Calculated properties

When LaNiAl₁₁ (C2/m, monoclinic) is calculated with DFT (r2SCAN), the shear modulus is 41.3 GPa, the Young's modulus is 107 GPa, the Poisson ratio is 0.30, the density is 3.73 g/cm³, the hydrostatic bulk modulus is 87.2 GPa and the universal anisotropy index is 0.78.

When La6RuZn2 (Amm2) is calculated with DFT (r2SCAN), the reflectance (450 nm) is 61 %, the reflectance (550 nm) is 61 %, the reflectance (633 nm) is 64 % and the reflectance (650 nm) is 65 %.

When Cs₂RbAlH₆ (Fm3̄m, cubic) is calculated with DFT (r2SCAN), the electron density of states mass is 0.40 m_e, the effective density of conduction states at 300 K is 6.4e+18 per cm³, the distance to the next conduction band is 1.16 eV, the hole mass is 2.7 m_e, the hole density of states mass is 14 m_e and the effective density of valence states at 300 K is 1.3e+21 per cm³.

We ran DFT (r2SCAN) on Sr₂Pt₂Ga (Immm, orthorhombic) and found that its reflectance (450 nm) is 43 %, its reflectance (550 nm) is 51 %, its reflectance (633 nm) is 51 % and its reflectance (650 nm) is 52 %.

We ran DFT (r2SCAN) on In₃Ga (Pmmn, orthorhombic) and found that its plasma frequency is 7.46 eV, its rms Fermi velocity is 11.5 ×10⁵ m/s, its resistivity times mean free path is 10.6 ×10⁻¹⁶ Ω m², its lowest plasma frequency is 6.57 eV, its highest plasma frequency is 8.10 eV and its resistivity times mean free path along best axis is 9.43 ×10⁻¹⁶ Ω m².

We ran r2SCAN+rVV10 shifted to the HSE06 gap on C₁₀H₈N₂ (P2₁/c, monoclinic) and found that its refractive index at 589 nm (at 28° from a) is 1.52, its refractive index at 589 nm (along b) is 1.84 and its refractive index at 589 nm (at 26° from c) is 2.18.

When Dy3CoGaSe7 (P63) is calculated with DFT (r2SCAN), the volume is 23.3 Å³/atom.

When RbAuH₄ (C2/c, monoclinic) is calculated with hybrid DFT (HSE06), the theoretical band gap is 4.56 eV.